Q: What does LAK on r2SCAN geometries give for an O atom (bonded to 3 In; 3.48 Å from the defect) at interstitial H (charge -1; as H on metal; nearest metals Ga at 1.6 Å, In at 2.2 Å, Ga at 3.0 Å, Zn at 3.0 Å and Ga at 3.3 Å) in amorphous In-Ga-Zn oxide (In:Ga:Zn = 2:3:1) (remark: such values missed their lab check; a learned potential made the glass; usually not the lowest form at this charge; includes a lasting rearrangement of the glass; the sign means little, as η is near 1)?
A: The quadrupole coupling C_Q of ¹⁷O is 3.93 MHz.

Q: What does DFT-r2SCAN give for a Nb-on-Zn substitution (Nb(Zn)) in ZnO?
A: The distance from the Nb atom to its nearest neighbour, O (charge +3) is 1.85 Å, the displacement of the Nb atom from the lattice site (charge +3) is 0.04 Å, the distance from the Nb atom to its nearest neighbour, O (charge +2) is 1.92 Å and the displacement of the Nb atom from the lattice site (charge +2) is 0.14 Å.

Q: What does r2SCAN+rVV10 give for (dimethylamino)trimethylsilane adsorbed on amorphous SiO2 with 4.1 OH per nm² (1.45 nm² cell) (remark: not checked against measurements; one patch of a glass that a learned potential made; the slab has a lower form)?
A: The molecular adsorption energy (negative if bound) is -1.08 eV.

Q: What does LAK on r2SCAN geometries give for an O atom (neighbours Ga at 1.93 Å (which has 5 O), In at 2.16 Å (4 O), In at 2.17 Å (3 O), In at 2.36 Å (6 O); 2.34 Å from the defect) at an O vacancy holding one H (charge -1; as H on metal; the missing O was bonded to 3 In; nearest metals In at 2.1 Å, In at 2.2 Å, In at 2.3 Å, In at 2.6 Å and In at 3.6 Å) in amorphous In-Ga-Zn oxide (In:Ga:Zn = 10:1:1) (remark: such values missed their lab check; a learned potential made the glass; it may ionize in a larger cell; metals trap two of the electrons, and in HSE06 such forms are almost never as stable as charge +1)?
A: The quadrupole coupling C_Q of ¹⁷O is -0.58 MHz and the field-gradient asymmetry η is 0.77.